Computed values

[r2SCAN] RuCoNi2Al4 (space group P4/mmm), neutral Al-on-Co antisite, 32-atom cell: density of states N(E) averaged over approximately EF ± 0.4 eV = 0.286 states/eV per atom, spin polarization around the Fermi energy = 7.60 %, total spin moment per cell = 3.691 μ_B, max. atomic spin moment ms = 1.109 μ_B
[r2SCAN] Co₂BiO₆ (space group P-31m): density of states N(E) averaged over approximately EF ± 0.4 eV = 0.520 states/eV per atom, spin polarization around the Fermi energy = -55.33 %, max. atomic spin moment ms = 0.432 μ_B
[PBEsol] Eu₂CoRu₃Si₄ (space group C222): density of states N(E) averaged over approximately EF ± 0.4 eV = 1.690 states/eV per atom, spin polarization around the Fermi energy = 70.34 %, Voigt–Reuss–Hill shear modulus = 76.96 GPa, VRH-averaged elastic modulus E = 192.3 GPa, Γ-point frequency of the computational cell's topmost phonon branch = 412.6 cm-1, max. atomic spin moment ms = 6.629 μ_B
[PBEsol] HfZrNb₂Sn₂ (space group I4mm): density of states N(E) averaged over approximately EF ± 0.4 eV = 0.574 states/eV per atom
[r²SCAN+D3(BJ)-ATM] Ti₅P₃ (space group P6₃/mcm), neutral titanium antisite on the phosphorus site, 32-atom supercell: density of states N(E) averaged over approximately EF ± 0.4 eV = 0.766 states/eV per atom
[HSE06] La4GaSn3 (space group Pmm2), Si substituting for Ga, 1 in 4: density of states N(E) averaged over approximately EF ± 0.4 eV = 0.637 states/eV per atom
[WC] Mg₂CoZn₃ (space group R-3m): density of states N(E) averaged over approximately EF ± 0.4 eV = 0.461 states/eV per atom
[PBEsol] Sr2Rh4CuSb3 (space group P-4m2) (remark: doubtful: it relaxed to a cell whose proportions differ from the given one's by over 8%): density of states N(E) averaged over approximately EF ± 0.4 eV = 0.613 states/eV per atom
[PBEsol] TiTaNbMo₆ (space group Fmm2), substitutional zirconium on the niobium site, sublattice concentration 1/4: density of states N(E) averaged over approximately EF ± 0.4 eV = 0.737 states/eV per atom
[LDA (VWN)] CsSmS₂ (space group P6₃/mmc): density of states N(E) averaged over approximately EF ± 0.4 eV = 2.090 states/eV per atom, spin polarization around the Fermi energy = 99.80 %, max. atomic spin moment ms = 5.302 μ_B
[PBEsol] ZrNi4Cu (space group F-43m), neutral Cu-on-Zr antisite, 24-atom cell: density of states N(E) averaged over approximately EF ± 0.4 eV = 0.932 states/eV per atom
[SG4] rock-salt ZrC (space group Fm-3m): density of states N(E) averaged over approximately EF ± 0.4 eV = 0.158 states/eV per atom
[r2SCAN] Ta₄Nb₂C₃ (space group P3m1), neutral boron interstitial, 36-atom supercell: density of states N(E) averaged over approximately EF ± 0.4 eV = 0.290 states/eV per atom
[BEEF-vdW] SrPdSb (space group P6₃/mmc), (11-20) surface plane, thickness t = 6.7 Å: density of states N(E) averaged over approximately EF ± 0.4 eV = 0.922 states/eV per atom
[r²SCAN+rVV10+SOC] zirconium disilicide (ZrSi₂) (space group C2/c), substitutional lead on the silicon site (next to 4 Si and 4 Zr), sublattice concentration 1/20: density of states N(E) averaged over approximately EF ± 0.4 eV = 0.264 states/eV per atom
[r²SCAN+SOC] Nb3WVC5 (space group R3m): density of states N(E) averaged over approximately EF ± 0.4 eV = 0.449 states/eV per atom
[r2SCAN] Mn₂Au₃ (space group Fmmm), neutral manganese antisite on the gold site (14-fold site), 30-atom supercell: density of states N(E) averaged over approximately EF ± 0.4 eV = 0.395 states/eV per atom, spin polarization around the Fermi energy = -4.93 %, total spin moment per cell = 4.427 μ_B, max. atomic spin moment ms = 4.138 μ_B
[HSE06] Ba₃Fe₂SnO₉ (space group P4/mmm): density of states N(E) averaged over approximately EF ± 0.4 eV = 0.074 states/eV per atom, spin polarization around the Fermi energy = 91.89 %, max. atomic spin moment ms = 3.712 μ_B
[r²SCAN+SOC] Hf4AlGe7 (space group C2): density of states N(E) averaged over approximately EF ± 0.4 eV = 0.208 states/eV per atom
[HSE06] La₃O₈ (space group P-31m): density of states N(E) averaged over approximately EF ± 0.4 eV = 0.796 states/eV per atom
[TASK] CaScPt₂Al (space group I-4m2): density of states N(E) averaged over approximately EF ± 0.4 eV = 0.478 states/eV per atom
[PBEsol] HfZr₃VN₅ (space group I4mm), neutral zirconium vacancy defect (site 2 of 3), 50-atom supercell (remark: not the ground state): density of states N(E) averaged over approximately EF ± 0.4 eV = 0.422 states/eV per atom, spin polarization around the Fermi energy = 9.84 %, total spin moment per cell = 3.033 μ_B, max. atomic spin moment ms = 1.308 μ_B
[GFN1-xTB (tight binding)] NbW₃S₇Te (space group P3m1): density of states N(E) averaged over approximately EF ± 0.4 eV = 0.289 states/eV per atom
[r²SCAN+SOC] Be12Mo (space group I4/mmm), neutral Mo-on-Be antisite (12-fold site), 52-atom cell: density of states N(E) averaged over approximately EF ± 0.4 eV = 0.204 states/eV per atom